First-principles data

Within RPBE//r2SCAN+rVV10, the reaction O-H* + O-Hf(OH)3* → (O)2Hf(OH)2* + H2O (condensation; following O-H* + HfCl4 → O-HfCl3* + HCl and then O-HfCl3* + H2O → O-HfCl2(OH)* + HCl and then O-HfCl2(OH)* + H2O → O-HfCl(OH)2* + HCl and then O-HfCl(OH)2* + H2O → O-Hf(OH)3* + HCl; the grafted Hf is bonded to one O and one OH of the surface) on amorphous SiO2 with 4.1 OH per nm² (1.45 nm² cell) (remark: not checked against measurements; may be largely strain; one patch of a glass that a learned potential made) is found to have an activation energy of 0.76 eV, an energy barrier of the reverse surface reaction, from adsorbed products of 0.41 eV and a max(Ej − Ei) over all states i and later states j of the reaction path, including the desorbed state of 0.76 eV. Within r2SCAN+rVV10, the reaction AsH2C(CH3)3(g) → AsHC(CH3)3* + H* (dissociative adsorption) at two top atoms that surface each other across a trough (bare Si and bare Si) on hydrogen-passivated silicon (110) surface outside the reaction site (1.25 nm² cell) (remark: this method missed its lab check on barriers; the saddle covers only part of the step) is found to have an Ea (relative to the path's starting point) of 0.26 eV, an ETS relative to separated reactants of -0.69 eV and a reverse reaction barrier of 1.95 eV.